Calculated properties

FeRbF$_{6}$ in R$\bar{3}$m by DFT (PBEsol) -> heat of formation -2.13 eV atom⁻¹
Tl$_{2}$AuTi in P4/mmm by SCAN+rVV10 -> heat of formation -0.01 eV atom⁻¹
AlIn$_{2}$VO$_{6}$ in R3 by r2SCAN-L (remark: doubtful: it includes the strain energy of another functional's geometry) -> heat of formation -2.28 eV atom⁻¹
CdSbP in R3m by vdW-DF-C09 -> heat of formation 0.17 eV atom⁻¹
BaNbS3 in Pm-3m by rMS-RPBEl -> heat of formation -1.38 eV atom⁻¹
In$_{3}$PtRh$_{2}$Y$_{3}$ in P$\bar{6}$2m by DFT (LDA) (remark: doubtful: it includes the strain energy of another functional's geometry) -> heat of formation -0.85 eV atom⁻¹
Al$_{3}$Pd$_{2}$Fe in P4/mmm by DFT (PBEsol) -> heat of formation -0.73 eV atom⁻¹
Zr$_{2}$GeAs$_{3}$ in P$\bar{4}$m2 by PET-MAD-S 1.6 (machine-learned potential) -> heat of formation -0.90 eV atom⁻¹
YGe2 in I41/amd by r2SCAN+SOC -> heat of formation -0.58 eV atom⁻¹
Ga$_{2}$Y$_{6}$CN in P4/mmm by DFT (r2SCAN) -> heat of formation -0.92 eV atom⁻¹
In$_{4}$AuAg$_{2}$ in C2/m by optB88-vdW (remark: doubtful: it includes the strain energy of another functional's geometry) -> heat of formation -0.04 eV atom⁻¹
ordered SrMg$_{0.5}$Cd$_{1.5}$ in Cm by hybrid DFT (HSE06) -> heat of formation -0.28 eV atom⁻¹
In$_{2}$MgSe$_{4}$ in I$\bar{4}$ by hybrid DFT (HSE06) -> heat of formation -0.89 eV atom⁻¹
Pb5ZnSTe5 in P3m1 by hybrid DFT (HSE06) -> heat of formation -0.35 eV atom⁻¹
Pd3In2Sn3 in R-3m by MACE-MPA-0 (machine-learned potential) -> heat of formation -0.19 eV atom⁻¹
IrCo$_{3}$Ti$_{4}$Sb$_{4}$ in P$\bar{4}$3m by DFT (PBEsol) -> heat of formation -0.73 eV atom⁻¹
GaNi$_{2}$BiO$_{6}$ in R3 by DFT (r2SCAN) -> heat of formation -1.28 eV atom⁻¹
Ni$_{3}$CuAg$_{6}$Ru$_{6}$ in Fmm2 by DFT (LDA) (remark: doubtful: it includes the strain energy of another functional's geometry) -> heat of formation 0.43 eV atom⁻¹
ZrGeO$_{4}$ in Cmmm by SCAN -> heat of formation -2.73 eV atom⁻¹
YLaO$_{3}$ in Imma by DFT (r2SCAN) -> heat of formation -3.80 eV atom⁻¹
SmS$_{2}$ in Pbcm by r2SCAN+D3(BJ) (remark: doubtful: it includes the strain energy of another functional's geometry) -> heat of formation -1.83 eV atom⁻¹
HfV3Ga2C2 in P3m1 by PET-OMAD-S (machine-learned potential) -> heat of formation -0.59 eV atom⁻¹
Pd$_{7}$Nb$_{6}$ in R$\bar{3}$m by hybrid DFT (HSE06) (remark: doubtful: it includes the strain energy of another functional's geometry) -> heat of formation -0.20 eV atom⁻¹
Co$_{2}$TaB$_{4}$ in Immm by BLYP -> heat of formation -0.37 eV atom⁻¹